DFT results

- trigonal Bi6PoTe2 in P-3m1: HSE06, intrinsic part, bands filled at 300 K spin Hall conductivity in HSE06 695 ħ/e S/cm, spin Hall conductivity in HSE06 with the spin along its own flow 219 ħ/e S/cm
- cubic MoIrGa in F-43m: HSE06, intrinsic part, bands filled at 300 K spin Hall conductivity in HSE06 93 ħ/e S/cm, spin Hall conductivity in HSE06 with the spin along its own flow 0 ħ/e S/cm